At the r2SCAN+rVV10 level, NaCl-type Al0.67Sc0.33N with hafnium substituting for 8.33% of the cations and carbon for 8.33% of the anions (cell and ions relaxed to zero stress, single Al28Sc16Hf4C4N44 SQS cell) (remark: this method missed its lab check) shows an energy difference from the wurtzite phase, E − E_wurtzite of 79.7 meV per formula unit.

According to rev-vdW-DF2, the decomposition of adsorbed C6H6 to an adsorbed CCHCHCHCHCH ring and an adsorbed hydrogen atom on Pt(111) (remark: this method missed its lab check) has a forward activation barrier from the adsorbed reactant of 1.54 eV and a TS energy vs. gas-phase reactant of -0.51 eV.

At the ωB97X-D3(BJ) level, the gas-phase proton-transfer reaction GaH2F + H2 → GaH3 + HF shows a Δ‡S at 298 K and 1 bar (singlet PES, referenced to separated reactants) of -114.9 J/(mol K) and a ZPE(TS) − ΣZPE(isolated reactants) for the singlet path of 11.5 kJ mol⁻¹.

At the LAK on r2SCAN geometries level, ZnSe (F-43m) with As on 6.25% of the Se sites (1.4×10²¹ cm⁻³) (periodic array of neutral dopants, at the undoped r2SCAN lattice, no spin-orbit coupling) (remark: not checked against measurements; the mass is rough, as the band is strongly mixed) shows a band velocity renormalization v/v_undoped at the Fermi surface (corrected for Brillouin-zone folding) of 1.01.

According to r2SCAN on HSE06 geometries, vanadium at the Ti position in rutile titanium dioxide in P42/mnm (charge -1, spin 1, about D2h symmetry, nucleus: O with 2 Ti at 1.91 to 1.93 Å and 1 V at 2.00 Å, 2.0 Å from the atom with the most spin, mean of 2 alike) has an e²qQ/h for ¹⁷O of -1.42 MHz and a net spin within the atom's Voronoi cell of 0.002 electrons.

According to r2SCAN, Mg on In's site next to Mg on In's site in bixbyite In2O3 in Ia-3 (charge 0, on the In site with 6 O at 2.13 to 2.23 Å) (remark: such values missed their lab check, which had only other elements) has an initial-state In 3d core-level binding energy shift relative to the pristine crystal for an atom 2.7 Å from the defect center of -0.24 eV, an initial-state In 3d core-level binding energy shift relative to the pristine crystal for an atom 3.0 Å from the defect center of -0.18 eV, an initial-state In 3d core-level binding energy shift relative to the pristine crystal for an atom 4.3 Å from the defect center of -0.22 eV and an initial-state In 3d core-level binding energy shift relative to the pristine crystal for an atom 4.4 Å from the defect center of -0.08 eV.

At the ωB97X-D3(BJ) level, the transition state of the gas-phase ligand exchange MoHCp(CO)3 + AlCl3 → MoHCl(CO)3 + AlCpCl2 (singlet path, step 1 of 2) shows a Mo-C bond length (bond that breaks during the reaction) of 2.37 Å, a MBO(Mo–C) for the bond broken during the reaction of 1.21, an Al-Cl bond length (bond that breaks during the reaction) of 2.15 Å, a MBO(Al–Cl) for the bond broken during the reaction of 0.94, a Mo–Cl distance (bond formed in the reaction) of 2.95 Å and a Mo-Cl MBO (bond formed on reaction) of 0.29.

According to RPBE, diffusion of Sn along the Σ11 (113)[1-10] symmetric tilt GB in fcc Ir (remark: the same calculation in r2SCAN missed its lab check) has a solute segregation energy from the preferred site in bulk iridium (negative for binding) of -0.43 eV.

At the DD-PBE0 on HSE06 geometries level, Br_{O} in monoclinic hafnium oxide (charge +2, spin 1/2, on the O site with 3 Hf at a mean 2.08 Å, about C1 symmetry, nucleus: O with 3 Hf at 2.12 to 2.30 Å and 1 Br at 2.34 Å, with the most spin) (remark: this charge is never the stable one) shows a ¹⁷O isotropic hyperfine coupling constant of -49.4 MHz, an anisotropic ¹⁷O hyperfine coupling constant b (A∥ = a + 2b) of -90.7 MHz, an e²qQ/h for ¹⁷O of -8.87 MHz and a net spin within the atom's Voronoi cell of 0.557 electrons.

At the HSE06 level, a nearest-neighbor Y_{Al}–O_{N} pair in wurtzite aluminum nitride (charge 0, spin 1/2, about C1 symmetry, nucleus: Al with 4 N at 1.87 to 1.90 Å, 3.09 Å from the atom with the most spin) (remark: this charge is never the stable one) shows an aluminum-27 nuclear quadrupole coupling eQV_zz/h of 1.99 MHz, a quadrupolar asymmetry parameter ηQ of 0.36, a net spin within the atom's Voronoi cell of 0.011 electrons, a local s-channel spin population (PAW-sphere projection) of 0.003 electrons, an integrated p spin density inside the atomic PAW sphere of 0.003 electrons and a d-projected spin magnetization within the atom's PAW sphere of 0.001 electrons.

According to r2SCAN+rVV10, the reaction Al-N-H* + TiCl4 → Al-N-TiCl3* + HCl (next cycle's ligand exchange; following N-H* + AlMe3 → N-AlMe2* + CH4 and then N-AlMe2* + NH3 → N-AlMe(NH2)* + CH4 and then N-AlMe(NH2)* + NH3 → N-Al(NH2)2* + CH4; the grafted Al is bonded to one N and two NH2 of the surface) on β-Si3N4(0001) with 6.0 NH2 and 6.0 NH per nm² (1.50 nm² cell) has an ε_HOMO of the starting slab relative to the vacuum level of -4.44 eV, a lowest unoccupied eigenvalue of the slab prior to the step (E_vac = 0) of -0.80 eV, an E_HOMO (slab, vs. vacuum, after reaction, any gas product removed) of -5.98 eV and a post-reaction slab LUMO (vs. vacuum, any volatile product removed) of -3.59 eV.

At the transition-state theory on r2SCAN+rVV10 level, the reaction Na-O + NH3 → Na-NH2 + H-O of one molecule with one Na-O bond in amorphous-phase Na2Si2O5 (one 2.2 Å Na–O bond picked for a low transition state and a low product, attacked Na bonded to 3 O, leaving O bonded to 1 Si and 2 Na at 87° and 145° to the bond) (remark: not checked against measurements; a learned potential made the glass; other bonds change too; no tunnelling or back reaction) shows a log10 of the frequency factor in s⁻¹ at 25 °C, zero-point term included of 14.1, a log10 of the frequency factor in s⁻¹ at 400 °C, zero-point term included of 13.7 and a log10 of the frequency factor in s⁻¹ at 900 °C, zero-point term included of 13.6.